Calculated properties

1. Fr₂MoAgI₆ (francium molybdenum silver iodide) [Fm-3m, cubic]: r2SCAN ΔHf -1.05 eV per atom
2. CoBiTe [Pmn21]: RPA@r2SCAN ΔHf -0.13 eV per atom
3. PbCd₃S₄ (lead cadmium sulfide) [Cm, monoclinic]: PET-OMAD-S (machine-learned potential) ΔHf -0.54 eV per atom
4. V-Ir compound V₅Ir [Cmmm, orthorhombic]: SevenNet-0 (machine-learned potential) ΔHf -0.28 eV per atom
5. TaNb3C4 [Pm-3m]: LDA ΔHf -0.63 eV per atom
6. Pb₂ZnSeS₂ [C2/c, monoclinic]: r2SCAN ΔHf -0.63 eV per atom
7. La₂OS₂ [Ibam, orthorhombic]: SCAN+rVV10 ΔHf -3.07 eV per atom
8. In-Al-Sn compound InAl₂Sn [Fm-3m, cubic]: WC ΔHf 0.16 eV per atom